According to HSE06, InGa3S4Te2 (space group Cm, monoclinic) (remark: doubtful: it includes the strain energy of another functional's geometry) has an enthalpy of mixing ΔH_mix from the I41md end members Ga2S2Te and In2S2Te of 0.481 meV/atom.